First-principles data

Crystal	Symmetry	System	Functional	Remark	Result
Cs$_2$PdF$_6$	Fm-3m	ε_[111] = -2%, uniaxial	HSE06@PBE	-	calculated direct band gap 4.582 eV
MoVN$_2$	P4/mmm	under 15 GPa pressure	PBEsol	-	volume strain ε$_V$ -3.849 %
LiAgTa2O6	R3	-	WC	doubtful	hole effective mass (harmonic mean over directions) 1.844 mₑ
Co$_3$NiSi$_4$	R3	under biaxial strain of -3% in the (0001) plane	GFN1-xTB (tight binding)	-	volume 11.5 Å3/atom
Pb4SSe2Te	Pmm2	-	MACE-MPA-0 (machine-learned potential)	-	volume 31.2 Å3/atom
Zr$_2$Si$_3$C$_3$Sn$_2$	R3m	-	LDA	-	volume 15.9 Å3/atom
cubic PZO	-	-	LDA	-	calculated direct band gap 2.361 eV
Sn2GeMgO4	-	sheet, -0.8% uniaxial strain along a shortest lattice vector	HSE06@PBE	-	calculated bandgap energy 3.35 eV
NiCu$_2$Zn	P4/mmm	uniaxially strained by +3% along [001], zero transverse strain	PET-OMAD-S (machine-learned potential)	without LO-TO splitting	highest Γ-point phonon frequency 246 cm-1
Co$_6$GeSi$_5$	Pmm2	ε_[001] = -0.75%, uniaxial	PBEsol	-	lattice constant a 2.738 Å; b-axis lattice constant 3.415 Å; cell length c 14.23 Å; ρ 7.072 g/cc; average distance from each atom to its closest neighbor 2.334 Å; shortest Ge nearest-neighbour distance 2.357 Å
Co$_2$Ni$_3$Si$_{10}$	I4/mmm	under biaxial strain of -1.5% in the (001) plane	PBEsol	-	strain perpendicular to the (001) plane 1.718 %
InGaMgO$_4$	R3m	-	CHGNet 0.3.0 (machine-learned potential)	without LO-TO splitting	highest Γ-point phonon frequency 565 cm-1